First-principles data

- α-aluminium oxide, C_Al–Si_Al pair, charge -1, C1 symmetry, local vibrational mode: the 4th highest of 5: r²SCAN (remark: its lab check passed, but had no case like this) harmonic vibrational frequency 946 cm⁻¹, ω_harm (¹²C → ¹³C at the defect's C) 929 cm⁻¹, harmonic vibrational frequency with silicon-30 substituted for the defect's silicon-28 atom 945 cm⁻¹
- Al-doped CdTe (F-43m, 9.0×10²⁰ cm⁻³, 6.25% of Cd sites substituted), periodic doping with neutral atoms, cell held at the pristine r2SCAN+rVV10 size and shape: r²SCAN (remark: not checked against measurements) Δ_SOC(EF − EC) for the undoped host with rigid bands at the same electron concentration n -0.003 eV
- interstitial Ta atom in OSG (SiCOH) with two methyl groups per three Si atoms, EF − E_VBM = Eg/2: PBEsol on r2SCAN geometries (remark: not checked against measurements; the glass is a bond-switching model; a higher charge may be more stable) ground-state charge state 1 e
- hydroxylated m-HfO2(-111) with terminal and bridging OH coverages of 2.3 and 2.3 nm⁻², surface O atom (bonded to H and Hf, and to In of the adsorbate; 0.1 Å above the adsorbate-free surface's top heavy atom) beside intact adsorbed InCl3, adsorption density 0.76 nm⁻²: r2SCAN+rVV10 length of the O–H bond 0.96 Å, length of the O–Hf bond 2.11 Å, bond length between surface O and adsorbate In 2.12 Å
- diamond(111), with one H on each top C atom, ordered monolayer of the alkene C6H12 (C-H* + R-CH=CH2 → C-CH2CH2R*, R = butyl), 5.21 molecules per nm², 2 per cell: rev-vdW-DF2 (remark: this kind of calculation missed its lab check; such tilts were far too large) mean θ_tilt (tail axis to surface normal) 13.5 °
- gas-phase reaction Ru(dmpd)2 + C6H5OH → Ru(OC6H5)(dmpd) + Hdmpd, second reactant: a molecular model of a phenolic hydroxyl; surface modeled: an oxidised carbon mask, or a resist; Hdmpd: 2,4-dimethyl-1,3-pentadiene, dmpd: 2,4-dimethylpentadienyl: ωB97X-D3(BJ) new Ru–O bond length in the first product 1.89 Å, first-product Mayer bond order for the newly created Ru–O bond 0.65, first product's Hirshfeld charge on ruthenium 0.44 e, H-C bond length in the second product (bond formed by the reaction) 1.10 Å, Mayer bond order of the new H-C bond in the second product 0.96
- interstitial H atom near the interface of Al0.5Ga0.5N strained in-plane to GaN(0001), 2.6 Å into the Al0.5Ga0.5N from interface 2, the N face, (000-1), of GaN against Al0.5Ga0.5N, bonded to 1 Ga + 1 N at charge +1, bonded to 1 Al + 2 Ga at charge -1: r²SCAN (remark: one site in one model; shallow levels aren't counted) thermodynamically stable charge state for EF at the GaN valence band maximum 1 e, q (EF at GaN CBM) -1 e
- Sn/Cl/Si(100)-(2×1) (single Sn adatom, one Cl per dimer atom): transition-state theory on r2SCAN+rVV10 (remark: this method missed its lab check on barriers; the adatom is metastable, as it's lower once it enters or rearranges the surface; may depend on the cell and k-mesh) adatom hop rate per path along the easy diffusion direction at 25 °C 2.1 s⁻¹, adatom hop rate per path along the easy diffusion direction at 100 °C 510 s⁻¹, adatom hop rate per path along the easy diffusion direction at 250 °C 260000 s⁻¹, adatom hop rate per path along the easy diffusion direction at 400 °C 8.4e+06 s⁻¹